DFT results

β-silicon nitride, phosphorus substituting for silicon, in the q = +1 charge state; HSE06; distance from P to N (the 4 nearest N) 1.65 Å; stretching force constant between P and N (the 4 nearest N) 18.3 eV/Å²
cubic titanium nitride (TiN) (Fm3̄m), aluminum substituting for nitrogen, rich limits from the elemental reference phases or the onset of spontaneous vacancy formation, neglecting secondary compound phases; RPBE on r²SCAN geometries (remark: not checked against measurements); solution energy (Ti-rich, Al from bulk Al) 5.86 eV; solution energy (N-rich, Al from bulk Al) 7.63 eV